Calculations on the (101) surface of tetragonal Hf1 Pt2 (I4/mmm) (film thickness 12.7 Å) with PET-OMAD-S (machine-learned potential) yield a surface energy of 2.21 J/m2.
With PET-OMAD-S (machine-learned potential), we obtain for rhombohedral Au12 In6 Pd1 (R3̄) (remark: without LO-TO splitting) a highest zone-center phonon of 176 cm-1.
Calculations on the (112̄0) surface of hexagonal Cu1 P1 Y1 (P6̄m2) (film thickness 7.8 Å) with LDA yield a density of states within about 0.2 eV of the Fermi level of 0.738 states/eV per atom.
With HSE06+D3(BJ), we obtain for PdSnS4 (P-1) a volume of 19.4 Å³/atom.
With r2SCAN, we obtain for monoclinic Hf1 Mg2 N1 P3 Ti1 (C2/m) a formation energy of -0.89 eV/atom.
Calculations on a free-standing 2D crystal of monoclinic Hf1 Se8 Ta2 Ti1 (Cm) (1L nanosheet) with r²SCAN+SOC yield a work function of 5.05 eV.
With PBEsol, we obtain for tetragonal Fe2 Ge1 (I4/mmm) (remark: without LO-TO splitting) a highest zone-center phonon of 256 cm-1.
Calculations on Ge substituting for W in W2B (I4/mcm) (1 in 16) with r²SCAN+SOC yield a substitution energy of 2.30 eV.
Calculations on the neutral Au vacancy (V_Au) in tetragonal Ag1 Au1 Ba1 Ge2 (I4̄m2) (25-atom supercell, elemental reference states) with HSE06 (remark: doubtful: it includes the strain energy of another functional's geometry) yield a formation energy of 1.23 eV.
Calculations on a neutral Al interstitial (Alᵢ) in tetragonal Al1 As1 In2 Sb2 (I4̄m2) (cell size N_atoms = 30) with r2SCAN yield a largest shift of a host atom of 0.305 Å.
Calculations on tetragonal Ag1 Cl3 Na2 (I4/mmm) with HSE06 yield a volume of 22.3 Å³/atom.
Calculations on TiNiAl2 (P4/mmm) with r2SCAN yield a lattice constant a of 2.843 Å and a lattice constant c of 6.845 Å.